{"formula": "Cu3GaO3", "sg": "R32, rhombohedral", "xc": "DFT (PBEsol)", "volume [Å³/atom]": 11.4}
{"formula": "HfSi2N4", "sg": "Cc, monoclinic", "case": "under an applied pressure of 6 GPa", "xc": "SevenNet-0+D3(BJ) (machine-learned potential)", "volume [Å³/atom]": 10.4}